Compound	Case	Functional	Remark	Distance from Cl to C (the 3 nearest C) [Å]	Distance from Cl to C (the 4th nearest C) [Å]
cubic diamond (C)	chlorine at a substitutional site (Cl_C), charge state +2, 1 unpaired electron	PBEsol	from a small supercell, whose images affect the defect strongly	1.72	1.98